Calculated properties

A Hf atom (bonded to 4 O, and to 2 O of the surface) of intact adsorbed Hf(OMe)4 on hydroxylated monoclinic ZrO2(-111), with 4.5 bridging OH per nm² (coverage 0.75 per nm²) was studied in r2SCAN ΔSCF on r2SCAN+rVV10 geometries (remark: not checked against measurements; a bond of the surface opens; less sure for a transition metal in a compound), where its Hf 4f7/2 core-level shift relative to Hf bonded to 4 O in gas-phase Hf(OMe)4 equals -0.60 eV, its initial-state part of the Hf 4f7/2 shift (relative to Hf bonded to 4 O in gaseous Hf(OMe)4) equals 0.64 eV and its final-state (screening) part of the Hf 4f7/2 shift (relative to Hf bonded to 4 O in gaseous Hf(OMe)4) equals -1.24 eV.
the aqueous cleavage of the Si-C bond of SiF3-CH=CH2 (a cluster model of a low-k film, as made or after a plasma) by acid hydrolysis with H3O⁺ (explicit solvation by 3 further H2O, 1 mol dm⁻³ etchant, by an associative mechanism) was studied in PBE0-D3(BJ)/SMD//B3LYP-D4 (remark: this method missed its lab check; no saddle was found, so a constrained structure stands in for it; in ωB97M-V/SMD it lies below a neighboring minimum, so is no barrier from that side; probably too high, as the hydronium must stay beside the bond), where its ΔG‡(TS1) vs. separated reactants (Si–O formation, 25 °C) equals 52.8 kJ mol⁻¹.
The 17 O atoms (those within 4 Å of the defect) at an O vacancy holding one H (charge -1; as H on metal; the missing O was bonded to 3 Ga; nearest metals Ga at 1.4 Å, Ga at 1.5 Å, Ga at 2.6 Å, Ga at 2.8 Å and Ga at 3.4 Å) in amorphous Ga2O3 was studied in DFT (r2SCAN) (remark: not checked against measurements; a learned potential made the glass; the structure isn't a minimum in HSE06; metals trap two of the electrons; without the cell's charged background, about 0.2 eV higher per unit of positive charge), where its average defect-induced change in the initial-state O 1s binding energy of the same atoms equals -0.17 eV.
SiHCl2 adsorbed on Co/Si-terminated CoSi(100) precovered with 1.3 iPr-amd per nm² (1.56 nm² cell, iPr-amd: N,N'-diisopropylacetamidinate) was studied in rev-vdW-DF2, where its minimum adsorbate–surface Cl–Co distance equals 2.48 Å, its minimum adsorbate–surface Si–Co distance equals 2.22 Å, its nearest-neighbor distance from adsorbate Si to surface Si equals 2.76 Å, its minimum adsorbate–surface H–Co distance equals 1.58 Å, its longest Cl-Si bond length in the adsorbate equals 2.27 Å and its d_Si–H of the adsorbed species equals 1.75 Å.
the bond-breaking step N₂O* → N₂* + O* on oxygen-precovered iridium (111), 9.7 O nm⁻² (supercell area of 1.03 nm²) was studied in harmonic transition-state theory on optB88-vdW//rev-vdW-DF2 (remark: the same calculation in rev-vdW-DF2 missed its lab check on clean surfaces' barriers; the layer rearranges into a higher form than its reference, and a lower one may exist; the search may have missed a lower arrangement of the layer), where its log10 of the rate constant of the forward reaction in s⁻¹ at 200 °C equals 2.6, its log10 of the rate constant of the forward reaction in s⁻¹ at 300 °C equals 4.0, its log10 of the rate constant of the forward reaction in s⁻¹ at 400 °C equals 5.0, its log10(k_rev/s⁻¹) at 300 °C, per site at unit coverages equals -6.0 and its log₁₀ of the reaction probability per gas-surface collision at 300 °C, without blocking by the layer equals -7.8.
Within optB86b-vdW on r2SCAN geometries, iridium in an interstitial position (Irᵢ) in Ta₄N₃ in #139 (vacancy-ordered rock-salt structure) (remark: not checked against measurements) is found to have a heat of solution of Ir from bulk iridium of 5.05 eV.
A C atom (in a molecule with no bond to the surface; bonded to 2 H, N and C) of intact adsorbed BuNH2 on (101) face of alpha-cristobalite SiO₂ with 2.4 O-bound trimethylsilyl groups and 2.4 OH groups per square nanometre (θ = 0.61 nm⁻²) was studied in HSE06 ΔSCF on r2SCAN+rVV10 geometries (remark: not checked against measurements; one of several forms of this termination), where its core-level C 1s binding-energy shift (relative to C bonded to 2 H, N and C in gaseous BuNH2) equals -0.74 eV.
Within DFT (r2SCAN), wurtzite-structure Al₀.₇₅Sc₀.₂₅N containing 4.17 at.% magnesium and 4.17 at.% hafnium relative to total cations (zero stress, single Al₃₂Sc₁₂Hf₂Mg₂N₄₈ SQS, homogeneous polarization switching via the nonpolar h-BN-like phase) (remark: not checked against measurements) is found to have a polarisation switching barrier of 96.4 meV per formula unit, an energy of the switched state relative to the initial state, with the dopant sites unchanged of 11.5 meV per formula unit and a Ps along c (ΔP/2) of 112.3 μC/cm².
attack by H₂O₂, with retention of its O–O bond, that ruptures the Sn–O bond of a Sn(OH)F₂-OSn(OH)₃ cluster representing SnO₂ in aqueous medium (3 added explicit waters, c(etchant) = 1 mol/L, via initial addition of the new group to the metal) was studied in ωB97M-V/SMD//B3LYP-D4 (remark: this method missed its lab check; includes the metal's uptake of water; the metal may hold too few waters; forms with a further bridge, which can be much lower, were left out), where its Gibbs energy change ΔG for forming the prereaction complex from the separated reactants at 25 °C equals -121.4 kJ mol⁻¹, its ΔG‡(TS1) vs. separated reactants (Sn–O formation, 25 °C) equals -93.5 kJ mol⁻¹, its relative free energy of the pre-cleavage intermediate carrying a new non-aqua ligand on the metal (25 °C, sum of isolated reactants set to zero) equals -132.6 kJ mol⁻¹ and its product-complex free energy at 25 °C, referenced to the free reactants equals -99.0 kJ mol⁻¹.
SiH₄ on Mo(110) in the presence of preadsorbed acac (2.3 ligands/nm²) (1.75 nm² cell, acac: acetylacetonate) was studied in rev-vdW-DF2 (remark: this method missed its lab check on clean surfaces; an adsorbed state may be short-lived; it may split as it lands; the layer has a lower arrangement that the search missed; the clean surface's cell may differ in width), where its change in E_ads with respect to the pristine surface (positive = less strongly bound) equals 0.19 eV.
Within DFT (r2SCAN), a Ga atom (bonded to 4 O; 3.47 Å from the defect) at an O vacancy (charge 0; the missing O was bonded to 1 In and 2 Ga; nearest metals In at 1.3 Å, Ga at 1.6 Å, In at 3.5 Å, Ga at 3.5 Å and Ga at 3.5 Å) in In-Ga-O in the amorphous phase (In:Ga at. ratio 1:1) (remark: not checked against measurements; a learned potential made the glass; includes a lasting rearrangement of the glass; with the core hole its sign may differ) is found to have an initial-state ΔBE(Ga 1s) vs. the Ga mean in the defect-free film of 0.14 eV and a Ga 1s binding energy shift without final-state effects, relative to the same atom in the absence of the defect of 0.06 eV.
the reaction TaF* → Ta* + F* on Al-terminated Al3Ta(110) precovered with 9.3 C per nm² (1.4 nm² cell) was studied in rev-vdW-DF2 (remark: this method missed its lab check on clean surfaces' barriers; the surface itself rearranges; the layer rearranges into a lower form than its reference; an adsorbed state may be short-lived; the layer has a lower arrangement that the search missed; the barrier may be too high, as the path starts above the reactants' lowest state; the saddle has no imaginary mode on a rigid slab; counts from the reactant's rearranged layer; the top may be too high, as its layer is in a higher form than the reactant's; the search may have missed a lower arrangement of the layer; may include a further rebuilding of the surface; the barrier may be too low, as DFT didn't follow the whole path), where its activation barrier relative to the adsorbed reactant equals 1.63 eV.
Within r2SCAN+rVV10, the reaction WCl5 → WCl4* + Cl* (dissociative adsorption) on Pd(111) clean surface (1.05 nm² supercell) (remark: its electronic state is in doubt; r2SCAN+rVV10's magnetism here may be an artefact) is found to have a net Bader charge of the reacting Pd atom at the saddle point of -0.04 e, a net Bader charge of the reacting W atom at the saddle point of 1.85 e and a net Bader charge of the reacting Cl atom at the saddle point of -0.45 e.
The reaction HBr(g) → HBr(surface, split or whole) on initially bare HfO₂(-111) (monoclinic phase) + 10.7 HBr/nm² adsorbed (1.31 nm² supercell) was studied in r2SCAN+rVV10 (remark: not checked against measurements; a rebuilt layer, which a real surface needn't reach), where its mean differential reaction energy over the coverage step from 6.9 per nm² to this coverage equals -0.29 eV.
Within G0W0 from r2SCAN + r2SCAN relaxation energies, interstitial Ti in cubic La2O3 in Ia-3 (remark: a lower state may be missing; less sure for a partly filled d or f shell; r2SCAN misplaces the host's 4f levels; an unsure finite-size correction; the host's gap may be too narrow; not converged with the cell's size; not checked against measurements) is found to have a (+4/+3) defect level above the top of the valence band of 3.36 eV.
Within harmonic transition-state theory on RPBE//rev-vdW-DF2, cleavage of Si₃H₈* into SiH₃SiH₂SiH₂* + H* on a δ-Ni₂Si(100) slab (cell axes b < a < c) terminated by Ni and pre-covered by 13.4 Si per nm² (supercell area of 1.05 nm²) (remark: the surface itself rearranges; the reactant is unbound in this method, so this means little) is found to have a log10 of the rate constant of the forward reaction in s⁻¹ at 200 °C of 5.4, a log10 of the rate constant of the forward reaction in s⁻¹ at 300 °C of 6.5 and a log10 of the rate constant of the forward reaction in s⁻¹ at 400 °C of 7.3.
Within DFT (r2SCAN), interstitially incorporated Zn in amorphous Zr₂Al₂O₇ (charge 0 e, most stable site in each amorphous cell, cell-averaged) (remark: a learned potential made the glass; charge or spin leaves the guest in some cells) is found to have a q_Bader(Zn) of 0.83 e and a total magnetization of 0.0 Bohr magnetons.
Within ωB97M-V/SMD//B3LYP-D4, the third transition state in the aqueous cleavage of the Si-O bond of Si(OH)3-OB(OH)3⁻ (a cluster model of borosilicate glass) by H3PO4 with H3O⁺ (3 further explicit waters, etchant at 1 mol/L, its parts already together, associative path; at this point: Si-O breaks) is found to have a Wiberg bond index of the Si–O bond to the leaving group of 0.25, an IAO partial charge of the central Si of 1.91 e and an intrinsic atomic orbital (IAO) charge of the departing oxygen of -0.73 e.
the H₃PO₄-promoted aqueous-phase hydrolysis of the Si-Ge linkage in the SiH(GeH₃)₂-GeH₃ cluster representing SiGe (3 additional explicit water molecules, 1 M etchant, direct pathway without adduct formation) was studied in LC-ωPBE-D3(BJ)/SMD//B3LYP-D4 (remark: this method missed its lab check), where its Gibbs energy change ΔG for forming the prereaction complex from the separated reactants at 25 °C equals 27.5 kJ mol⁻¹, its Gibbs energy of the first transition state relative to the separated reactants (Si-O forms, Si-Ge breaks and 2 H transfers, 25 °C) equals 144.1 kJ/mol, its intermediate free energy referenced to the free reactants (bond broken, entering group bonded to the centre, 25 °C) equals 136.4 kJ mol⁻¹, its TS2 free energy vs. free reactants (3 H transfers, 25 °C) equals 135.4 kJ mol⁻¹ and its product-complex free energy at 25 °C, referenced to the free reactants equals -2.6 kJ mol⁻¹.
Within DFT (r2SCAN), S at the coincidence interface of Ru(0001) with Ti(0001) (one solute atom per 1.01 nm², matched at 16:13 surface cells, rotated by 13.9°, Ti strained by 2.2% and 2.2%) (remark: this method missed its lab check; an idealized interface, with no sites tried inside the Ti; the conductor would break within itself first) is found to have a ΔW_sep per solute atom (Rice-Wang), solute on the Ti fracture surface, negative for embrittlement of -2.79 eV and a change in work of separation per area for cleavage that leaves the solute on titanium of -0.44 J/m2.
An O atom (bonded to 1 In and 3 Zn at 1.90 to 2.26 Å) in In-Zn-O in the amorphous phase (In:Zn at. ratio 1:2) (pristine, quenched model 6) was studied in HSE06 on r2SCAN geometries (remark: such values missed their lab check; a learned potential made the glass), where its ¹⁷O quadrupole coupling constant (C_Q) equals -2.26 MHz.
Within HSE06 at r2SCAN's lattice, the nitrogen–nitrogen complex (N_{O}–N_{O}) in MgO (charge +3, C2v symmetry, local vibrational mode: the highest of 2, mainly a stretch of N-N) (remark: its lab check passed, but had no case like this) is found to have a harmonic frequency of 1968 cm⁻¹.
Within hybrid DFT (HSE06), hydrogen in an interstitial position (Hᵢ) in α-GeSe in #62 (Δμi = 0 for all elements, relative to the elemental phases) (remark: not checked against measurements) is found to have an E_f(q = +1, EF = E_VBM) of -0.07 eV.
Within PBE0-D3(BJ)//ωB97X-D3(BJ), the gas-phase conversion of GeCl₄ to GeCl₃OCH₂CH₃ via protonolysis by CH₃CH₂OH with release of HCl (remark: the same calculation in ωB97M-V missed its lab check on activation energies) is found to have an activation enthalpy at 298 K relative to the separated reactants on the singlet surface of 56.3 kJ mol⁻¹.